First-principles data

Ag1 Al1 S6 Si2 in P-4n2 | GGA-PBE | net magnetization 0.00 μB/atom
Ba1 O6 Pb1 Se1 Si1 in Cm | r²SCAN | net magnetization 0.00 μB/atom
wurtzite manganese monoselenide | GGA-PBE | net magnetization 0.00 μB/atom
Co1 O6 Se2 Zn1 in C2 | r²SCAN+U | net magnetization 0.00 μB/atom
LiZnAl3P4 in P-4m2 | r²SCANh | net magnetization 0.00 μB/atom
LaIrPtAl2 in I4mm | GGA-PBE | net magnetization 0.00 μB/atom
LiCl·6H2O in P-4 | r²SCAN+D3 | net magnetization 0.00 μB/atom
uranium titanium oxide (UTiO5) in C2/c | r²SCAN | net magnetization 0.00 μB/atom
gold iodide (AuI2) in P2_1/c | r²SCAN+rVV10 | net magnetization 0.00 μB/atom
gadolinium manganese hydride (GdMn2H6) in F-43m | r²SCAN | net magnetization 0.00 μB/atom
F7 Fe5 H3 O3 in Cm | r²SCAN+U (remark: the magnetic order is undecided) | net magnetization 0.22 μB/atom
zirconium(IV) oxide (ZrO2) in P-3m1 | r²SCAN+D4 | net magnetization 0.00 μB/atom